Calculated properties

Compound; Space group; System; Method; Remark; Result
Ta8Au; I4/mmm; (001) surface, 3.4 Å film; HSE06 hybrid DFT; doubtful: it includes the strain energy of another functional's geometry; surface energy 2.9 J/m2
Ti5N2; P-1; neutral Ti vacancy (site 2 of 3), 28-atom cell, N-rich; HSE06 hybrid DFT; doubtful: it includes the strain energy of another functional's geometry; formation energy 2.0 eV
monoclinic Ag₇Te₃Se; Cm; neutral V_{Ag} (site 5 of 5), 33-atom cell, from the pure elements; OFR2; doubtful: it includes the strain energy of another functional's geometry; formation energy 0.3 eV
monoclinic Bi₅SbSe₃Te₆; Cm; ultrathin sheet, 1 layer; r2SCAN+D4; doubtful; ionization energy 5.6 eV
Ga2V2O7; C2/m; (110) surface, 4.9 Å film; HSE06 hybrid DFT; doubtful: it includes the strain energy of another functional's geometry; surface energy 0.6 J/m2
monoclinic AlGa₃Sc₂N₆; C2/m; -; GW (G₀W₀@PBEsol); -; calculated smallest direct gap 2.998 eV
MoReS4; Cm; sheet, 1 layer; HSE06+D3(BJ); -; ionization energy 5.2 eV
Cu3Au-type Pt₃V; -; Nb_{Pt}, 1 in 24; PBEsol+DMFT; -; "largest lasting moment of a d shell in the paramagnet 1.505 μB; largest instantaneous moment of a d shell 2.291 μB"
cubic GaCu₃; Pm3̄m; -; PET-OMAD-S (machine-learned potential); -; volume 12 Å³/atom
hexagonal Al₃ZnSc₃Ge₂; P6̄2m; -; MACE-MPA-0 (machine-learned potential); without LO-TO splitting; highest zone-center phonon frequency 303 cm-1
hexagonal PdMg₃; P6₃/mmc; (112̄0) surface plane, 9.2 Å film; HSE06 hybrid DFT; -; work function 3.8 eV
trigonal AlAg₂Y₃; P3̄m1; (101̄0) surface plane, 13.1 Å film; r2SCAN+SOC; -; work function 3.0 eV